Simulation summary

At the LAK ΔSCF on r²SCAN geometries level, the nearest metal to an H on metal at an O vacancy holding one H (charge -1; with two electrons trapped on metals) in amorphous 1:4:1 indium-gallium-zinc oxide (remark: not checked against measurements; a learned potential made the glass; some sites may ionize in a larger cell; some sites include a lasting rearrangement of the glass; most sites are probably less stable than at charge +1) shows a scatter (1σ) of the core-level Ga 2p binding-energy shift (over 19 sites where that is Ga) of 0.30 eV and a scatter (1σ) of the core-level Zn 2p binding-energy shift (over 6 sites where that is Zn) of 0.42 eV.

At the HSE06 ΔSCF on r²SCAN geometries level, a metal with a share of the trapped electrons at an O vacancy holding one H (charge -1; with two electrons trapped on metals) in amorphous 2:1:3 indium-gallium-zinc oxide (remark: not checked against measurements; a learned potential made the glass; most sites may ionize in a larger cell; some sites include a lasting rearrangement of the glass; most sites are probably less stable than at charge +1) shows a scatter (1σ) of the core-level Ga 2p binding-energy shift (over 6 sites where that is Ga) of 0.30 eV.

At the LAK ΔSCF on r²SCAN geometries level, the nearest metal to an H on metal at an O vacancy holding one H (charge -1; with two electrons trapped on metals) in amorphous In-Ga oxide (In:Ga = 2:1) (remark: not checked against measurements; a learned potential made the glass; most sites may ionize in a larger cell; some sites aren't minima in HSE06; some sites include a lasting rearrangement of the glass; most sites are probably less stable than at charge +1) shows a scatter (1σ) of the core-level Ga 2p binding-energy shift (over 15 sites where that is Ga) of 0.31 eV.